DFT results

[PBE] monoclinic ordered Hf0.4Zr0.6N [C2/m], As atom occupying a N lattice site (As_N) (next to 3 Hf and 3 Zr), site fraction 1/15: lattice parameter along the a axis = 5.682 angstrom, b-axis lattice constant = 3.282 angstrom, length of lattice vector c = 13.56 angstrom, average bond length at the dopant site (6 nearest neighbors) = 2.549 angstrom, ΔV/V (per-atom volumes) = 4.506 %
[PBE] ZrTi7N4 [Amm2], neutral N vacancy (site 1 of 3), 24-atom cell, from the pure elements: formation energy = 4.28 eV